Calculated properties

According to PBEsol, the barium tin telluride Ba3Sn2Te7 (I4/mmm) (at 1 gigapascals) has a lattice constant a of 5.508 Å, a lattice constant c of 27.83 Å, a density of 6.068 g/cm³, a mean distance to the nearest neighbour of 2.993 Å, a shortest distance from Te to its first shell of neighbours of 2.722 Å and a longest distance from Te to its first shell of neighbours of 3.149 Å.